According to HSE06, BaFe2O4 (barium monoferrite) (Ima2, #46) has a HSE06 band gap of 4.62 eV.
According to HSE06, LiNiWCl6 (P2221) has a HSE06 band gap of 2.37 eV.
At the HSE06 level, Ca2Mn3Sb2O12 (R3) shows a HSE06 band gap of 3.07 eV.
According to HSE06, Na6Ni3O10 (C2/m, #12) has a HSE06 band gap of 0.21 eV.